DFT results

When the band of the bend of OH bonded to two Hf (the 5th highest in wavenumber of 6 such; one mode per cell) at the reacting site after the step O-H* + TaCl5 → O-TaCl4* + HCl on hydroxylated (1̄11) surface of monoclinic HfO₂ with 2.3 terminal OH/nm² and 2.3 bridging OH/nm² (1.3 nm² per periodic cell) is calculated with r²SCAN+rVV10 (remark: not checked against measurements; the product may have lower forms; less sure, as it couples to atoms that were held), the infrared intensity I⊥ (per cell, field perpendicular to the surface plane) is 8.1 km/mol.
We ran r²SCAN+rVV10 on the reaction Si-O + HBr → Si-Br + H-O of one molecule with one Si-O bond in amorphous silicon oxycarbide with 9% C and no H (modelled as Si42C10O64) (at one 1.65 Å bond picked for a low transition state, with the attacked Si bonded to 3 O and 1 C, and the leaving O to 2 Si at an angle of 92° to the bond, with the molecule beside it, before it reacts) (remark: the glass is a bond-switching model) and found that its d(Si–O) between the attacked and leaving atoms is 1.67 Å, its r(Si_attacked–Br_molecule) is 4.28 Å, its distance of the transferred hydrogen atom from the molecule's bromine atom is 1.47 Å and its distance between the leaving O and the transferred H is 1.63 Å.
We ran LDA + Kubo-Greenwood on PBEsol geometries on the amorphous phase of Ru₇₂Ta₁₈C₁₀ (melt-quenched, static structure) (remark: the same calculation in r2SCAN missed its lab check on glasses; a learned potential made the glass) and found that its ρ_res is 123 μΩ-cm.
When gaseous ScCl2(NEt2) (name: dichloro(diethylamido)scandium) is calculated with ωB97M-V//ωB97X-D3(BJ), the E(cation, optimized) − E(cation, neutral geometry) is -0.51 eV and the E(anion//anion) − E(anion//neutral) is -0.79 eV.
We ran r²SCAN molecular dynamics on the recoil ejection of Si from the surface of F-terminated Si(111) (one F per surface Si atom) (kick along the outward normal to Si, 4 Si-Si bonds to the surface, 2.36 Å below the highest atom, 1.15 nm² cell at 0 K) (remark: this method missed its lab check on differences between elements' cohesive energies; from the kinematics of one elastic head-on hit from behind, so not a sputtering threshold) and found that its minimum He ion energy needed to transfer the threshold recoil energy is 29.0 eV, its minimum Ne ion energy needed to transfer the threshold recoil energy is 13.0 eV, its minimum Ar ion energy needed to transfer the threshold recoil energy is 13.1 eV, its minimum Kr ion energy needed to transfer the threshold recoil energy is 16.8 eV, its minimum Xe ion energy needed to transfer the threshold recoil energy is 21.8 eV and its lowest primary electron energy able to impart the threshold recoil is 142 keV.
When (101̄0) cleavage through a layer of substitutional Fe on Al sites in hexagonal AlN (aluminium nitride) in P6₃mc, No. 186 (wurtzite, 1.62 Fe atoms/nm² (1 per 4 primitive surface cells), charge-neutral supercell, cleaved across an interlayer spacing of 1.79 Å, both faces terminated by Al and N) is calculated with DFT-r2SCAN, the decohesion stress at 0.25 Å opening without atomic relaxation is 37.0 GPa, the decohesion stress at 0.45 Å opening without atomic relaxation is 43.1 GPa, the decohesion stress at 0.65 Å opening without atomic relaxation is 40.8 GPa, the decohesion stress at 0.9 Å opening without atomic relaxation is 33.7 GPa, the decohesion stress at 1.4 Å opening without atomic relaxation is 18.8 GPa and the decohesion stress at 2.2 Å opening without atomic relaxation is 6.00 GPa.
We ran DFT-r2SCAN on an In atom (bonded to 5 O; 3.09 Å from the defect) at an O vacancy with one H 2.2 Å away (charge -1; as H on metal; the missing O was bonded to 4 Zn; the metals nearest to the vacant site are Zn at 1.6 Å, Zn at 1.6 Å, Zn at 1.9 Å, Zn at 2.3 Å and Zn at 3.4 Å) in a-InZnO (In:Zn = 1:5) (remark: such values missed their lab check, which had only other elements; a learned potential made the glass; it may ionize in a larger cell; metals trap two of the electrons, and in HSE06 such forms are almost never as stable as charge +1; the sign means little, as η is near 1) and found that its QCC C_Q for In-115 is -119 MHz and its quadrupolar asymmetry is 0.93.
We ran RPBE on r²SCAN geometries on Be substituting for Ti in hexagonal Ti₂AlC in P6₃/mmc, No. 194 (remark: not checked against measurements) and found that its solution energy of Be relative to bulk Be and bulk Ti is 2.74 eV.
When an O atom (bonded to C and Ti) of intact adsorbed Ti(OMe)4 on clean CoSi₂(111) surface with Si–Co–Si trilayer termination (adsorption density 0.91 nm⁻²) is calculated with r²SCAN ΔSCF on r²SCAN+rVV10 geometries (remark: its lab check passed, but had no case like this; the hole is probably overscreened in this small cell), the O 1s core-level binding energy relative to EF (calibrated against one experimental peak) is 531.59 eV.
We ran HSE06 ΔSCF on r²SCAN+rVV10 geometries on a surface Zr atom (bonded to 6 O, and to Cl of the adsorbate; 1.6 Å below the adsorbate-free surface's top heavy atom; one of 2 alike) beside the adsorbed product of the step O-H* + BCl3 → O-BCl2* + HCl on monoclinic ZrO₂(1̄11) hydroxylated to 4.5 bridged OH groups/nm² (adsorption density 0.75 nm⁻²) (remark: its lab check passed, but had no case like this; the product may have lower forms; less sure for a transition metal in a compound) and found that its Zr 3d5/2 binding energy shift relative to the substrate peak is 0.07 eV.
We ran DFT-r2SCAN on H interstitial in amorphous In-Ge-O (In:Ge = 5:1) (N = 155 atoms, sample 1) (remark: a learned potential made the glass; not checked against measurements) and found that its mean ΔE over all O sites (reference: most stable form found), charge +1 is 0.51 eV and its spread (standard deviation) of the site energies over all O sites, charge state +1 is 0.29 eV.
When an F atom (in C5HF6O2; bonded to C; one of 6 alike) of reacted hexafluoroacetylacetone (enol) (split into C5HF6O2 (on Ti) and H (on O)) on pristine anatase TiO₂(101) (adsorption density 0.86 nm⁻²) is calculated with HSE06 ΔSCF on r²SCAN+rVV10 geometries (remark: not checked against measurements; other products may be lower), the core-level F 1s binding-energy shift relative to F bonded to C in gaseous Hhfac, a mean over 6 such atoms is -1.05 eV.
We ran rev-vdW-DF2//r²SCAN+rVV10 on the reaction NiCl2(NH3)* + 2 H* (on O) → Ni vacancy holding 2 H + NiCl2(NH3)(g) at a top Ni atom (originally bonded to 5 O) on bare NiO(100) (1.38 nm² cell) (remark: not checked against measurements) and found that its etch product desorption energy is 2.39 eV.
When Ca,O-codoped wurtzite Al₀.₇₅Sc₀.₂₅N with 4.17% of the cation sites occupied by Ca and 4.17% of the anion sites by O (σ = 0, Al₃₄Sc₁₂Ca₂N₄₆O₂ SQS (one configuration), homogeneous P reversal, wurtzite → h-BN-like → inverted wurtzite) is calculated with DFT-PBEsol (remark: not checked against measurements), the ferroelectric switching barrier is 90.2 meV per formula unit, the E_reversed − E_initial (dopants fixed in place) is 11.3 meV per formula unit and the spontaneous polarisation along c, taken as half the switched charge is 109.4 μC/cm².
We ran rev-vdW-DF2 on the splitting of Al(CH₂CHCH₂)Cl₂* into AlCl₂* and CH₂CHCH₂* on the NiAl(100) surface with aluminum as the outermost layer (remark: this method missed its lab check) and found that its activation energy from the adsorbed reactant is 0.15 eV and its apparent activation energy relative to the gas-phase reactant is -3.15 eV.
We ran r²SCAN+rVV10 + transition-state theory with a kT/h prefactor on a regular Si–O bond near the interface in a HfO₂/SiO₂/Si(110) stack (1.0 Å into the amorphous SiO2 from interface 1, the upper (110) face of Si against SiO2, total charge 0, reaction: among the atoms of Si-O + H2, a step that breaks H-H and forms O-H and Si-H) (remark: one path at one site in one model; a more direct path may be much lower; may include a change elsewhere in the stack; not checked against measurements) and found that its log10(k_rev/s⁻¹) with zero-point energy correction at 125 °C is 8.7 and its log10(k_rev/s⁻¹) with zero-point energy correction at 400 °C is 10.6.